Formula	Case	Method	Remark	Isotropic HFCC for lanthanum-139 [MHz]	Lanthanum-139 axial hyperfine parameter b (with A∥ = a + 2b) [MHz]
A-type La2O3	complex of Y replacing La and Hf replacing La, charge 0, spin 1/2, about C1 symmetry, nucleus: La with 7 O at 2.34 to 2.67 Å, 6.59 Å from the atom with the most spin	HSE06	the isotropic part lacks core polarization	19.1	-0.46